Computed values

We ran HSE06-D3(BJ)//r2SCAN+rVV10 on the reaction Hf* + 4 F* + 4 Si(CH3)3(OCH3)(g) → Hf vacancy + Hf(OCH3)4(g) + 4 SiF(CH3)3(g) at a top Hf atom (originally bonded to 6 F) on HfF4 (-111) (1.78 nm² surface cell) (remark: r2SCAN+rVV10 missed its lab check on which materials etch) and found that its overall reaction energy per atom removed is 2.46 eV.

When the reaction Ni(acac)2(g) + SiCl4(g) + 5 H2(g) → NiSi(s) + 2 CH2CHCHCCH2(g) + 4 HCl(g) + 4 H2O(g) (acac: acetylacetonate) is calculated with optB88-vdW//rev-vdW-DF2 (remark: this method missed its lab check, putting depositions too far uphill), the reaction energy from total electronic energies is 5.63 eV, the Gibbs free energy change at 200 °C for gaseous reactants and products each at 1 bar is 2.89 eV, the Gibbs free energy change at 300 °C for gaseous reactants and products each at 1 bar is 2.28 eV and the Gibbs free energy change at 400 °C for gaseous reactants and products each at 1 bar is 1.68 eV.